{"formula": "an N dangling bond (backed by three Ga) with S in place of the N near the interface of Al2O3 on GaN(0001)", "case": "1.2 Å into the GaN from interface 2, the N face, (000-1), of GaN against Al2O3", "xc": "HISS", "remark": "one site in one model; not checked against measurements", "passivation reaction energy (negative if exothermic) exchanging atoms with orthorhombic S8 and N2 molecules (Fermi level at mid-gap of GaN) [eV]": -1.98}